Crystal & Space group & Functional & Result \\
\hline
cadmium zinc telluride CdZn2Te3 & Cc & r2SCAN+rVV10 & r2SCAN-BTE phonon thermal conductivity at room temperature, maximised over all directions 6.10 W/m-K \\
(11-20) rhombohedral lanthanum nickel manganite surface & - & r2SCAN & surface formation energy 1.32 J m-2 \\